Computed values

- amorphous In-Ga-Zn oxide (In:Ga:Zn = 1:4:1), Zn atom (bonded to 4 O; 3.51 Å from the defect) at interstitial H (charge -1; as H on metal; nearest metals Ga at 1.6 Å, Ga at 2.5 Å, In at 2.7 Å, Ga at 2.9 Å and Ga at 3.4 Å): r2SCAN meta-GGA (remark: not checked against measurements; a learned potential made the glass; usually not the lowest form at this charge; without the cell's charged background, about 0.2 eV higher per unit of positive charge; with the core hole its sign may differ) Zn 1s binding energy shift in the initial-state approximation, relative to the Zn mean in the pristine film -0.01 eV, initial-state contribution to the Zn 1s binding energy shift, referenced to the same atom with no defect present -0.40 eV
- a-In–Ga–Zn–O with cation ratio In:Ga:Zn = 1:3:6, Zn atom (bonded to 4 O; 2.47 Å from the defect) at an O vacancy holding two H (charge +2; as one H on metal and a hydroxyl; the missing O was bonded to 1 Ga and 3 Zn; nearest metals Ga at 1.8 Å, Zn at 2.1 Å, Zn at 2.3 Å, Zn at 2.8 Å and Zn at 3.3 Å): r2SCAN meta-GGA (remark: not checked against measurements; a learned potential made the glass; the structure isn't a minimum in HSE06; without the cell's charged background, about 0.2 eV higher per unit of positive charge; with the core hole its sign may differ) Zn 1s binding energy shift in the initial-state approximation, relative to the Zn mean in the pristine film -0.01 eV, initial-state contribution to the Zn 1s binding energy shift, referenced to the same atom with no defect present 0.08 eV
- amorphous Ga-Zn oxide (Ga:Zn = 1:2), Zn atom (bonded to 4 O; 3.14 Å from the defect) at an O vacancy (charge +2; the missing O was bonded to 1 Ga and 3 Zn; nearest metals Ga at 2.1 Å, Zn at 2.2 Å, Zn at 2.4 Å, Zn at 3.1 Å and Zn at 3.1 Å): r2SCAN meta-GGA (remark: not checked against measurements; a learned potential made the glass; without the cell's charged background, about 0.2 eV higher per unit of positive charge; with the core hole its sign may differ) Zn 1s binding energy shift in the initial-state approximation, relative to the Zn mean in the pristine film -0.25 eV, initial-state contribution to the Zn 1s binding energy shift, referenced to the same atom with no defect present 0.00 eV
- a-InGaZnO$_4$ (cooling rate 270 K/ps), Zn atom (bonded to 4 O; to 5 O without the defect; 1.88 Å from the defect) at an O vacancy (charge 0; the missing O was bonded to 2 In and 2 Zn; nearest metals Zn at 1.5 Å, Zn at 1.9 Å, In at 1.9 Å, In at 2.4 Å and Ga at 3.5 Å): r2SCAN meta-GGA (remark: not checked against measurements; a learned potential made the glass; with the core hole its sign may differ) Zn 1s binding energy shift in the initial-state approximation, relative to the Zn mean in the pristine film 0.64 eV, initial-state contribution to the Zn 1s binding energy shift, referenced to the same atom with no defect present 0.58 eV
- a-In–Ga–Zn–O with cation ratio In:Ga:Zn = 1:1:2, Zn atom (bonded to 4 O; 2.60 Å from the defect) at an O vacancy holding one H (charge -1; as H on metal; the missing O was bonded to 1 In and 2 Zn; nearest metals Zn at 1.6 Å, Zn at 1.9 Å, In at 2.0 Å, Zn at 3.0 Å and Zn at 3.1 Å): r2SCAN meta-GGA (remark: not checked against measurements; a learned potential made the glass; it may ionize in a larger cell; metals trap two of the electrons, and in HSE06 such forms are almost never as stable as charge +1; without the cell's charged background, about 0.2 eV higher per unit of positive charge; with the core hole its sign may differ) Zn 1s binding energy shift in the initial-state approximation, relative to the Zn mean in the pristine film 0.07 eV, initial-state contribution to the Zn 1s binding energy shift, referenced to the same atom with no defect present -0.03 eV
- amorphous InZnO_x (In/Zn = 1/1), Zn atom (bonded to 4 O; 2.81 Å from the defect) at an O vacancy holding one H (charge +1; as H on metal; the missing O was bonded to 3 In and 1 Zn; nearest metals In at 2.0 Å, In at 2.3 Å, In at 2.5 Å, Zn at 2.6 Å and Zn at 2.6 Å): r2SCAN meta-GGA (remark: not checked against measurements; a learned potential made the glass; without the cell's charged background, about 0.2 eV higher per unit of positive charge; with the core hole its sign may differ) Zn 1s binding energy shift in the initial-state approximation, relative to the Zn mean in the pristine film -0.19 eV, initial-state contribution to the Zn 1s binding energy shift, referenced to the same atom with no defect present -0.05 eV
- amorphous InZnO_x (In/Zn = 1/3), Zn atom (bonded to 4 O; 3.08 Å from the defect) at an O vacancy holding two H (charge +2; as one H on metal and a hydroxyl; the missing O was bonded to 3 In and 1 Zn; nearest metals Zn at 2.1 Å, In at 2.1 Å, In at 2.2 Å, In at 2.7 Å and Zn at 2.8 Å): r2SCAN meta-GGA (remark: not checked against measurements; a learned potential made the glass; without the cell's charged background, about 0.2 eV higher per unit of positive charge; with the core hole its sign may differ) Zn 1s binding energy shift in the initial-state approximation, relative to the Zn mean in the pristine film 0.08 eV, initial-state contribution to the Zn 1s binding energy shift, referenced to the same atom with no defect present 0.06 eV
- amorphous InZnO_x (In/Zn = 1/5), Zn atom (bonded to 4 O; 2.98 Å from the defect) at interstitial H (charge +1; as a hydroxyl; nearest metals Zn at 2.5 Å, Zn at 2.5 Å, Zn at 2.6 Å, Zn at 2.7 Å and Zn at 2.8 Å): r2SCAN meta-GGA (remark: not checked against measurements; a learned potential made the glass; includes a lasting rearrangement of the glass; without the cell's charged background, about 0.2 eV higher per unit of positive charge; with the core hole its sign may differ) Zn 1s binding energy shift in the initial-state approximation, relative to the Zn mean in the pristine film -0.24 eV, initial-state contribution to the Zn 1s binding energy shift, referenced to the same atom with no defect present 0.03 eV
- amorphous In-Ga-Zn oxide (In:Ga:Zn = 4:2:3), Zn atom (bonded to 3 O and 1 H; to 4 O without the defect; 1.71 Å from the defect) at an O vacancy holding one H (charge +1; as H on metal; the missing O was bonded to 1 In, 1 Ga and 2 Zn; nearest metals Zn at 1.8 Å, Zn at 2.1 Å, In at 2.5 Å, Ga at 2.9 Å and Zn at 3.4 Å): r2SCAN meta-GGA (remark: not checked against measurements; a learned potential made the glass; without the cell's charged background, about 0.2 eV higher per unit of positive charge; with the core hole its sign may differ) Zn 1s binding energy shift in the initial-state approximation, relative to the Zn mean in the pristine film 0.77 eV, initial-state contribution to the Zn 1s binding energy shift, referenced to the same atom with no defect present 0.42 eV
- a-In–Ga–Zn–O with cation ratio In:Ga:Zn = 1:3:2, Zn atom (bonded to 5 O; 2.52 Å from the defect) at interstitial H (charge +1; as a hydroxyl; nearest metals Ga at 2.4 Å, Zn at 2.5 Å, Zn at 2.8 Å, Zn at 2.9 Å and Zn at 2.9 Å): r2SCAN meta-GGA (remark: not checked against measurements; a learned potential made the glass; without the cell's charged background, about 0.2 eV higher per unit of positive charge; with the core hole its sign may differ) Zn 1s binding energy shift in the initial-state approximation, relative to the Zn mean in the pristine film 0.20 eV, initial-state contribution to the Zn 1s binding energy shift, referenced to the same atom with no defect present -0.02 eV
- a-In–Ga–Zn–O with cation ratio In:Ga:Zn = 2:3:1, Zn atom (bonded to 5 O; 2.51 Å from the defect) at interstitial H (charge -1; as a hydroxyl; nearest metals Zn at 2.5 Å, Ga at 2.5 Å, Ga at 2.6 Å, Ga at 2.8 Å and Ga at 3.2 Å): r2SCAN meta-GGA (remark: not checked against measurements; a learned potential made the glass; metals trap two of the electrons, and in HSE06 such forms are almost never as stable as charge +1; without the cell's charged background, about 0.2 eV higher per unit of positive charge; with the core hole its sign may differ) Zn 1s binding energy shift in the initial-state approximation, relative to the Zn mean in the pristine film -0.11 eV, initial-state contribution to the Zn 1s binding energy shift, referenced to the same atom with no defect present 0.35 eV
- amorphous In-Ga-Zn oxide (In:Ga:Zn = 5:1:3), Zn atom (bonded to 4 O; 3.68 Å from the defect) at an O vacancy (charge 0; the missing O was bonded to 2 In, 1 Ga and 1 Zn; nearest metals Ga at 1.8 Å, In at 2.1 Å, In at 2.1 Å, Zn at 2.5 Å and Ga at 3.5 Å): r2SCAN meta-GGA (remark: not checked against measurements; a learned potential made the glass; with the core hole its sign may differ) Zn 1s binding energy shift in the initial-state approximation, relative to the Zn mean in the pristine film -0.08 eV, initial-state contribution to the Zn 1s binding energy shift, referenced to the same atom with no defect present -0.04 eV
- amorphous Ga-Zn oxide (Ga:Zn = 5:1), Zn atom (bonded to 5 O; 3.70 Å from the defect) at an O vacancy (charge 0; the missing O was bonded to 3 Ga; nearest metals Ga at 1.5 Å, Ga at 1.9 Å, Ga at 2.5 Å, Ga at 3.1 Å and Ga at 3.5 Å): r2SCAN meta-GGA (remark: not checked against measurements; a learned potential made the glass; with the core hole its sign may differ) Zn 1s binding energy shift in the initial-state approximation, relative to the Zn mean in the pristine film -0.45 eV, initial-state contribution to the Zn 1s binding energy shift, referenced to the same atom with no defect present 0.00 eV
- a-In–Ga–Zn–O with cation ratio In:Ga:Zn = 2:2:1, Zn atom (neighbours O at 1.92, 1.99, 2.00 and 2.01 Å; nearest metal Zn at 2.91 Å), non-defective cell, melt-quench realization 7: r2SCAN meta-GGA (remark: not checked against measurements; a learned potential made the glass) Zn 1s binding energy shift in the initial-state approximation, relative to the Zn mean in the pristine film -0.45 eV
- a-In–Ga–Zn–O with cation ratio In:Ga:Zn = 2:1:3, Zn atom (neighbours O at 1.98, 2.01, 2.03 and 2.03 Å; nearest metal Zn at 2.90 Å; 1.84 Å from the defect) at an O vacancy (charge +2; the missing O was bonded to 1 In, 1 Ga and 2 Zn; nearest metals Zn at 1.8 Å, In at 2.1 Å, Zn at 2.5 Å, Ga at 2.7 Å and Zn at 3.1 Å): r2SCAN meta-GGA (remark: not checked against measurements; a learned potential made the glass; includes a lasting rearrangement of the glass; without the cell's charged background, about 0.2 eV higher per unit of positive charge; with the core hole its sign may differ) Zn 1s binding energy shift in the initial-state approximation, relative to the Zn mean in the pristine film 1.01 eV, initial-state contribution to the Zn 1s binding energy shift, referenced to the same atom with no defect present 0.74 eV
- a-In–Ga–Zn–O with cation ratio In:Ga:Zn = 1:2:1, Zn atom (bonded to 4 O; to 5 O without the defect; 2.17 Å from the defect) at an O vacancy (charge +2; the missing O was bonded to 2 Ga and 1 Zn; nearest metals Zn at 2.2 Å, Ga at 2.3 Å, Ga at 2.6 Å, Zn at 3.3 Å and Zn at 3.5 Å): r2SCAN meta-GGA (remark: not checked against measurements; a learned potential made the glass; without the cell's charged background, about 0.2 eV higher per unit of positive charge; with the core hole its sign may differ) Zn 1s binding energy shift in the initial-state approximation, relative to the Zn mean in the pristine film 0.54 eV, initial-state contribution to the Zn 1s binding energy shift, referenced to the same atom with no defect present 0.90 eV